Cd_Ga-Cd_Ga in wurtzite gallium nitride (net spin 2 μB at charge 0 and 1 μB at charge -1) was studied in hybrid DFT (HSE06) (remark: such values missed their lab check), where its effective vibrational energy ħΩ of the charge 0 state along the 0/-1 configuration coordinate equals 28 meV, its reorganisation energy λ for q = -1, starting at the q = 0 equilibrium geometry equals 0.33 eV, its Huang–Rhys factor for lattice relaxation after the charge-state change 0 → -1, evaluated in charge state -1 equals 6.7, its effective vibrational energy ħΩ of the charge -1 state along the 0/-1 configuration coordinate equals 36 meV and its emission FWHM at 0 K for electron capture in charge state 0 equals 0.34 eV.
Within DFT (r2SCAN), Ca_Ga-Va_O in β-gallium oxide (on the Ga site with 4 O neighbours at a mean 1.84 Å and the O site with 3 Ga neighbours at a mean 1.91 Å, net spin 1 μB at charge +2 and 0 μB at charge +1, in a metastable form at charge +1) (remark: one charge would lose its carrier to a band; such values missed their lab check) is found to have an effective vibrational energy ħΩ of the charge +2 state along the +2/+1 configuration coordinate of 28 meV, a reorganisation energy λ for q = +1, starting at the q = +2 equilibrium geometry of 1.11 eV, a Huang–Rhys factor for lattice relaxation after the charge-state change +2 → +1, evaluated in charge state +1 of 26, an effective vibrational energy ħΩ of the charge +1 state along the +2/+1 configuration coordinate of 37 meV and an emission FWHM at 0 K for electron capture in charge state +2 of 0.58 eV.
Within hybrid DFT (HSE06), a vacancy of Hf next to interstitial H in monoclinic HfO2 in P21/c (net spin 0 μB at charge -1 and 1 μB at charge -2, in a metastable form at charge -2) (remark: one charge is never the lowest (negative U); one vibration describes it poorly; such values missed their lab check) is found to have an effective vibrational energy ħΩ of the charge -1 state along the -1/-2 configuration coordinate of 92 meV, a Huang–Rhys factor for lattice relaxation after the charge-state change -1 → -2, evaluated in charge state -2 of 120 and an effective vibrational energy ħΩ of the charge -2 state along the -1/-2 configuration coordinate of 32 meV.
Sn_Ga-Va_In in IGZO in P2/m (with its cations ordered, on the In site with 6 O neighbours at a mean 2.19 Å, net spin 1 μB at charge -1 and 0 μB at charge -2) was studied in hybrid DFT (HSE06) (remark: the same atoms are lower as another defect; such values missed their lab check), where its effective vibrational energy ħΩ of the charge -1 state along the -1/-2 configuration coordinate equals 27 meV, its reorganisation energy λ for q = -2, starting at the q = -1 equilibrium geometry equals 1.21 eV, its Huang–Rhys factor for lattice relaxation after the charge-state change -1 → -2, evaluated in charge state -2 equals 33 and its effective vibrational energy ħΩ of the charge -2 state along the -1/-2 configuration coordinate equals 33 meV.
Within hybrid DFT (HSE06), the Cd_Zr defect in monoclinic zirconia (net spin 1 μB at charge +1 and 0 μB at charge 0) (remark: the same atoms are lower as another defect; such values missed their lab check) is found to have an effective vibrational energy ħΩ of the charge +1 state along the +1/0 configuration coordinate of 33 meV, a reorganisation energy λ for q = 0, starting at the q = +1 equilibrium geometry of 1.31 eV, a Huang–Rhys factor for lattice relaxation after the charge-state change +1 → 0, evaluated in charge state 0 of 31, an effective vibrational energy ħΩ of the charge 0 state along the +1/0 configuration coordinate of 38 meV and an emission FWHM at 0 K for electron capture in charge state +1 of 0.57 eV.
B_Ge-Va_Ge in zinc-blende SiGe (an ordered alloy, net spin 1 μB at charge 0 and 0 μB at charge -1) was studied in DFT (r2SCAN) (remark: the same atoms are lower as another defect; the spin is unsure; a lower electronic state was found; such values missed their lab check), where its effective vibrational energy ħΩ of the charge 0 state along the 0/-1 configuration coordinate equals 14 meV, its reorganisation energy λ for q = -1, starting at the q = 0 equilibrium geometry equals 0.21 eV, its Huang–Rhys factor for lattice relaxation after the charge-state change 0 → -1, evaluated in charge state -1 equals 20, its effective vibrational energy ħΩ of the charge -1 state along the 0/-1 configuration coordinate equals 10 meV and its emission FWHM at 0 K for electron capture in charge state 0 equals 0.09 eV.